DFT results

Task: estimate the r²SCAN result for Ba3Sr9Al4O16F4 in P422.
Answer: ab-plane effective electron mass 0.82 m₀ and m_e*[001] 0.59 m₀

Task: estimate the r2SCAN+U result for ZrCoCa2O6 in P2_1/c, #14.
Answer: electron effective mass along the a axis 0.61 m₀, conduction-band effective mass along b 0.64 m₀ and effective electron mass along c* 2.1 m₀

Task: estimate the r²SCAN result for β-SDU.
Answer: conduction-band effective mass along b 8.3 m₀ and m_e*[001] 14 m₀

Q: What does r2SCAN+rVV10 give for PuCe2K3Se6 in C2/m, #12?
A: The conduction-band effective mass along b is 29 m₀.

Q: What does r2SCAN+rVV10 give for C6H9FO4 in P2_12_12_1, #19?
A: The m_e*[001] is 8.2 m₀, the electron effective mass along the a axis is 9.9 m₀ and the conduction-band effective mass along b is 21 m₀.

Q: What does r2SCAN+rVV10 give for C18H32N8O6PtS4 in P-1, #2?
A: The effective electron mass at 12° to the b* axis is 23 m₀.

Task: estimate the r2SCAN+rVV10 result for Tl2SiSeS2 in P-1.
Answer: m_e* at 18° from [01−1] 0.26 m₀, m_e* at 8° from [1−1−1] 0.56 m₀ and electron effective mass along a direction 2° from [100] 1.4 m₀

Task: estimate the r2SCAN+U result for InAlCr2O6 in R3.
Answer: ab-plane effective electron mass 2.1 m₀ and m_e*[001] 3.0 m₀

Task: estimate the r2SCAN+rVV10 result for ReCs2I4Br2 in C2/m, #12.
Answer: m_e* at 22° from [101] 4.7 m₀, conduction-band effective mass along b 6.4 m₀ and m_e* at 16° from [10−1] 22 m₀

Q: What does r²SCAN give for ordered Cs1.5K0.5OsO4 in P-3m1, #164?
A: The ab-plane effective electron mass is 7.2 m₀ and the m_e*[001] is 4.4 m₀.

Task: estimate the r²SCAN result for wurtzite boron phosphide.
Answer: ab-plane effective electron mass 0.43 m₀ and m_e*[001] 0.25 m₀
Experimentally, BP (zincblende, F-43m) has an electron mass of 0.67 m_e (300 K).

Task: estimate the r2SCAN+U result for CrNaCs2O4 in P2_1, #4.
Answer: conduction-band effective mass along b 13 m₀, effective mass of electrons at an angle of 3° to the normal of the (100) plane 14 m₀ and effective mass of electrons at an angle of 3° to the crystallographic c axis 22 m₀

Task: estimate the r2SCAN+rVV10 result for UGa2BaCl8 in Pmmm, #47.
Answer: electron effective mass along the a axis 8.1 m₀ and conduction-band effective mass along b 29 m₀

Q: What does r2SCAN+rVV10 give for C10H10Cl2N6O in P-1?
A: The effective electron mass at 24° to the b* axis is 5.4 m₀, the m_e* at 15° from [10−1] is 10 m₀ and the m_e* at 8° from [1−11] is 24 m₀.

Q: What does r2SCAN+rVV10 give for K2RbCsOCl2 in I4mm, #107?
A: The ab-plane effective electron mass is 0.46 m₀ and the m_e*[001] is 0.52 m₀.

Q: What does r2SCAN+rVV10 give for Ba3NBr3 in C2/m, #12?
A: The electron effective mass along the a axis is 0.38 m₀, the effective electron mass along c* is 0.41 m₀ and the conduction-band effective mass along b is 0.43 m₀.

Q: What does r2SCAN+rVV10 give for C7H14CuN4S2 in P21?
A: The electron effective mass along a direction 8° from [100] is 28 m₀.

Task: estimate the r2SCAN+rVV10 result for TaTlOBr2Cl2 in C2, #5.
Answer: m_e*[001] 0.44 m₀ and conduction-band effective mass along b 1.2 m₀

Q: What does r2SCAN+rVV10 give for CdCs3I5 in Pnma, #62?
A: The conduction-band effective mass along b is 0.39 m₀, the m_e*[001] is 0.61 m₀ and the electron effective mass along the a axis is 0.66 m₀.

Q: What does r2SCAN+rVV10 give for C16H2Br2F10N4 in P-1?
A: The conduction-band effective mass at 14° to the b direction is 8.1 m₀ and the effective mass of electrons at an angle of 15° to the normal of the (100) plane is 17 m₀.

Q: What does r2SCAN+rVV10 give for C4H8Br4STe in P-1?
A: The effective mass of electrons at an angle of 11° to the crystallographic c axis is 0.95 m₀, the electron effective mass along a direction 6° from [100] is 1.1 m₀ and the effective electron mass at 4° to the b* axis is 4.6 m₀.

Q: What does r2SCAN+rVV10 give for AgCsH2I4 in I222, #23?
A: The electron effective mass along the a axis is 0.30 m₀, the conduction-band effective mass along b is 0.42 m₀ and the m_e*[001] is 0.44 m₀.

Q: What does r2SCAN+U give for NiCuTl2F6 in P4/mmm, #123?
A: The ab-plane effective electron mass is 3.3 m₀ and the m_e*[001] is 19 m₀.

Q: What does r²SCAN give for NaYMgWO6 in P21?
A: The conduction-band effective mass along b is 2.3 m₀, the effective mass of electrons at an angle of 9° to the normal of the (100) plane is 5.1 m₀ and the effective mass of electrons at an angle of 9° to the crystallographic c axis is 8.1 m₀.

Task: estimate the r2SCAN+rVV10 result for In2Rb4S5 in P-1, #2.
Answer: conduction-band effective mass at 14° from the normal to the (001) plane 0.32 m₀, m_e* at 9° from [1−10] 0.36 m₀ and m_e* at 22° from [110] 0.40 m₀

Task: estimate the r²SCAN result for zirconium monosulfide (ZrS) in I4_1md, #109.
Answer: ab-plane effective electron mass 0.31 m₀ and m_e*[001] 0.70 m₀

Task: estimate the r²SCAN result for TaThLaN4 in I4mm, #107.
Answer: ab-plane effective electron mass 0.15 m₀

Task: estimate the r2SCAN+U result for Mn4CaO8 in C2/m, #12.
Answer: electron effective mass along a direction 4° from [100] 0.99 m₀, conduction-band effective mass along b 2.2 m₀ and conduction-band effective mass at 4° from the normal to the (001) plane 5.9 m₀

Task: estimate the r2SCAN+rVV10 result for CdGdRbSe3 in Cmcm, #63.
Answer: m_e*[001] 19 m₀ and electron effective mass along the a axis 29 m₀

Task: estimate the r²SCAN result for La2Cr3O12 in Fddd.
Answer: conduction-band effective mass along b 1.5 m₀, electron effective mass along the a axis 1.6 m₀ and m_e*[001] 1.8 m₀

Q: What does r²SCAN give for Zr2In2MnS6 in C2/m, #12?
A: The electron effective mass along the a axis is 0.47 m₀, the conduction-band effective mass along b is 1.3 m₀ and the effective electron mass along c* is 6.5 m₀.

Task: estimate the r²SCAN result for copper(II) tungstate (CuWO4) in P2_1/c, #14.
Answer: m_e*[001] 0.39 m₀, conduction-band effective mass along b 1.4 m₀ and effective electron mass along a* 6.8 m₀